1. Tl2SrFeCl6 in P21/c: r2SCAN+U+rVV10 average net Bader charge per Tl atom 0.76 e, average net Bader charge per Sr atom 1.62 e, average net Bader charge per Fe atom 1.39 e, average net Bader charge per Cl atom -0.75 e
2. InGa8 in I4/mmm: r2SCAN optical reflectivity R at 450 nm 93 %, optical reflectivity R at 550 nm 92 %, optical reflectivity R at 633 nm 92 %, optical reflectivity R at 650 nm 92 %
3. Hf6CuBi2 in P-62m: r2SCAN average net Bader charge per Hf atom 0.88 e, average net Bader charge per Cu atom -1.94 e, average net Bader charge per Bi atom -1.68 e
4. LiCuPaS3 in P21/m: r2SCAN effective mass of electrons along the crystallographic b axis 8.7 m₀, conduction-band effective mass at 3° from [101] 12 m₀
5. Ni4RhPt5 in P4/mmm: r2SCAN bare Drude plasma energy 6.66 eV, lowest unscreened intraband plasma energy over electric-field directions 5.82 eV, lowest plasmon energy ħω_pl 22.62 eV, plasmonic quality factor −ε_1/ε_2 at 633 nm 0.74, solar absorptance α_s (opaque) 26 %, fraction of daylight transmitted by a 10-nm-thick film 18 %
6. TlBiCdCl6 in P-31c: r2SCAN+rVV10 shifted to the HSE06 gap direct-transition absorption onset at α = 1 × 10⁴ cm⁻¹ 4.37 eV, calculated absorption onset energy minus bandgap 0.05 eV, direct-transition absorption onset at α = 10 × 10⁴ cm⁻¹ 4.62 eV, direct absorption coefficient at 589 nm 0.00 per μm, ideal solar cell efficiency for a 0.5 μm thick absorber with direct absorption only 0.0 %
7. Rh2PtCu in R3m: r2SCAN volume 13.7 Å³/atom
8. CdMn(CO3)2 in R-3: r2SCAN+U shifted to the HSE06 gap zero-frequency electronic refractive index 1.75, optical dielectric constant 3.07, optical constant n at 589 nm 1.77, optical anisotropy Δn in the long-wavelength limit 0.200, optical birefringence at 589 nm 0.212, Abbe no. 49
9. Mg4Rh2GeSi in P-6m2: r2SCAN (remark: metallic, and in good metals electrons carry most of the heat) bulk modulus divided by modulus of rigidity 1.60, v_l 6.05 km s⁻¹, shear sound velocity 3.53 km s⁻¹, Debye-averaged speed of sound 3.92 km s⁻¹, Debye temp. 454 K, theoretical minimum κ_L 1.1 W/(m K)
10. Ra2MgPtO6 in Fm-3m: r2SCAN volume 13.8 Å³/atom
11. Ca3Pt4Ga4 in I-43m: r2SCAN bulk modulus K 103 GPa
12. Ni2PtZn in P4/mmm: r2SCAN bare Drude plasma energy 5.82 eV, lowest unscreened intraband plasma energy over electric-field directions 5.41 eV, plasmonic quality factor −ε_1/ε_2 at 633 nm 0.41, solar absorptance α_s (opaque) 33 %, fraction of daylight transmitted by a 10-nm-thick film 20 %, width of the hyperbolic region 0.00 eV
13. LiCd2InSe4 in Cm: r2SCAN+rVV10 Se 4p-band center vs. VBM (occupied states) -1.90 eV
14. YNiGa in P-62m: r2SCAN interband imaginary permittivity ε″ at 3 eV 15, interband imaginary permittivity ε″ at 5 eV 6.3
15. TaNbO4 in I41md: r2SCAN convex hull distance ΔE_hull 81 meV atom⁻¹, atomisation energy per atom 7.09 eV per atom, crystal density 7.92 g/cc, spin-orbit-corrected formation energy per atom -2.797 eV per atom
16. KLiMnBr4 in P21/m: r2SCAN+U+rVV10 shifted to the HSE06 gap direct-transition absorption onset at α = 1 × 10⁴ cm⁻¹ 4.87 eV, calculated absorption onset energy minus bandgap 0.10 eV, direct-transition absorption onset at α = 10 × 10⁴ cm⁻¹ 5.46 eV, direct absorption coefficient at 589 nm 0.00 per μm, ideal solar cell efficiency for a 0.5 μm thick absorber with direct absorption only 0.0 %
17. Sr2Ir4SnSb3 in P-4m2: r2SCAN width of the hyperbolic region 0.00 eV, average interband contribution to Im(ε) in the 800–2500 nm range 37
18. V6MoAl in Pm-3: r2SCAN interband imaginary permittivity ε″ at 0.5 eV 143, interband imaginary permittivity ε″ at 0.75 eV 102, interband imaginary permittivity ε″ at 1 eV 78, interband imaginary permittivity ε″ at 1.25 eV 56, interband imaginary permittivity ε″ at 1.5 eV 43, interband imaginary permittivity ε″ at 2 eV 27
19. BaPt3GaSi in Cmcm: r2SCAN bare Drude plasma energy 4.41 eV, lowest unscreened intraband plasma energy over electric-field directions 2.39 eV, lowest plasmon energy ħω_pl 11.46 eV, solar absorptance α_s (opaque) 47 %, fraction of daylight transmitted by a 10-nm-thick film 41 %, width of the hyperbolic region 0.00 eV
20. SrNi2Rh in R-3m: r2SCAN Sr-4d N(E_F) per eV per Sr atom 0.12, Ni-3d N(E_F) per eV per Ni atom 1.90, Rh-4d N(E_F) per eV per Rh atom 2.15
21. Ca2P2O7·2H2O in P-1: r2SCAN average net Bader charge per Ca atom 1.67 e, average net Bader charge per H atom 0.63 e, average net Bader charge per P atom 3.87 e, average net Bader charge per O atom -1.51 e
22. Ca2Mn3O8 in C2/m: r2SCAN+U m_h* (6° from c) 5.3 m₀, b-axis hole mass m_h,b 6.3 m₀, hole effective mass m_h* at 6° from the (100) normal 12 m₀
23. CeZnF6 in R-3: r2SCAN distance between the nearest zinc and fluorine atoms 2.01 angstrom, distance between the nearest cerium and fluorine atoms 2.17 angstrom
24. K3Na3CdCl8 in R-3m: r2SCAN+rVV10 energy separation between the two highest valence bands 0.00 eV